RPBE//r2SCAN+rVV10 run on CuCl2(001), reaction CuH* + Cl* + H2(g) → CuH2* + HCl(g) at a top Cu atom (originally bonded to 4 Cl), 1.67 nm^2 surface supercell (remark: not checked against measurements; a lower magnetic state may exist; a state may be metastable; an electron also moves, which the equation doesn't show; electrons also move or pair; includes a rearrangement of the surface; its electronic state is in doubt) finished: reaction energy of the ligand's uptake = -0.30 eV
r2SCAN run on underdense amorphous InGaZnO4 of density 5.53 g/cm³, O atom (bonded to 1 In, 1 Ga and 1 Zn; 2.74 Å from the defect) at an O vacancy (charge 0; the missing O was bonded to 1 In, 1 Ga and 2 Zn; nearest metals Ga at 1.6 Å, Zn at 1.8 Å, In at 2.2 Å, Zn at 2.6 Å and Ga at 3.5 Å) (remark: not checked against measurements; a learned potential made the glass; with the core hole its sign may differ) finished: initial-state O 1s binding-energy shift (relative to its element's mean in the defect-free film) = -0.36 eV, initial-state O 1s binding-energy shift (relative to the same atom without the defect) = 0.01 eV
B3LYP-D4/C-PCM run on second transition state in the aqueous cleavage of the Si-N bond of Si(CH3)(OH)2-NHSiH3 (a cluster model of SiCN) by acid hydrolysis with H3O⁺, 3 further explicit waters, etchant at 1 mol/L, associative path; at this point: Si-N breaks and H transfer finished: Si-N distance (bond to the leaving group) = 2.111 Å, magnitude of the imaginary frequency = 443 cm-1
transition-state theory on r2SCAN+rVV10 run on amorphous SiO2 with 4.1 OH per nm², reaction O-H* + Mo(C6H6)2 → O-Mo(C6H6)(C6H6·H)* at a full inhibitor layer of acetic acid (bound by AcOH + OH* → C2H3O2* + H2O; 3.4 per nm²), 1.45 nm² cell, gas at 10 Pa (remark: not checked against measurements; a structure isn't fully relaxed; one patch of a glass that a learned potential made; the product can fall back, so it assumes a further step that takes 1 s; the slab has a lower form; with estimated vibrations) finished: log10 of the net rate per site in s⁻¹, ignoring competing reactions (150 °C) = -29.5, log10 of the net rate per site in s⁻¹, ignoring competing reactions (250 °C) = -26.5, log10 of the net rate per site in s⁻¹, ignoring competing reactions (350 °C) = -24.5
r2SCAN run on wurtzite AlN, Zn dopant on an Al site (Zn_Al), lowest-energy configuration for each charge state (remark: not checked against measurements) finished: relaxation volume (charge +1, Fermi level at the valence band top) = 3.7 Å³, relaxation volume (charge +1, Fermi level at the conduction band bottom) = 10.5 Å³, slope of the formation energy with tensile biaxial strain in the (001) plane (charge +1, Fermi level at the valence band top) = -11 meV/%, slope of the formation energy with tensile strain under uniaxial stress along [100] (charge +1, Fermi level at the valence band top, minimum over orientations) = -40 meV/%, slope of the formation energy with tensile strain under uniaxial stress along [100] (charge +1, Fermi level at the valence band top, maximum over orientations) = 14 meV/%
PBEsol on r2SCAN+rVV10 geometries run on anatase polymorph of TiO2 doped substitutionally with 1 Ga (for Ti) and interstitially with 1 Li per 16 formula units, lowest in energy of the arrangements tried, cell shape and volume relaxed, space group C2, parent anatase cell axes with a ≤ b (remark: this method missed its lab check) finished: optical permittivity along a = 6.62, optical permittivity along b = 6.62, optical permittivity along c = 6.07
ωB97M-V//ωB97X-D3(BJ) run on the gas-phase ion-pair formation e⁻ + SiH3(OEt) → SiH2(OEt)⁺ + H⁻ + e⁻ (remark: not checked against measurements) finished: thermochemical threshold energy at 0 K = 9.96 eV
r2SCAN + Boltzmann transport with a constant relaxation time run on LiIrB [Fddd, #70], relaxed using the r2SCAN functional, a the shortest axis and c the longest (remark: this method missed its lab check on Hall coefficients for a constant mean free path) finished: ordinary weak-field Hall coefficient at 295 K (negative if electron-like) (field along a) = 16.7 ×10⁻¹⁰ m³/C, ordinary weak-field Hall coefficient at 295 K (negative if electron-like) (field along b) = 11.7 ×10⁻¹⁰ m³/C, ordinary weak-field Hall coefficient at 295 K (negative if electron-like) (field along c) = -21.7 ×10⁻¹⁰ m³/C, ordinary weak-field Hall coefficient at 295 K (negative if electron-like) (averaged over directions) = 2.24 ×10⁻¹⁰ m³/C